{"compound": "amorphous InGaZnO4 with a low mass density of 4.75 g cm⁻³", "system": "O vacancy (charge +1; the missing O was bonded to 3 In; nearest metals In at 2.0 Å, In at 2.3 Å, In at 2.4 Å, Ga at 3.3 Å and Ga at 3.7 Å)", "method": "DFT (r2SCAN)", "remark": "not checked against measurements; a learned potential made the glass; this form is never the stable one in HSE06", "square root of the second central moment of the full EPR spectrum due to In, Ga and H hyperfine interactions [mT]": 400.5, "standard deviation σ of the entire In, Ga and H hyperfine pattern in ESR after removing the nucleus with the largest contribution [mT]": 55.8, "spin participation ratio (as a fraction of a cell of about 170 atoms)": 0.047}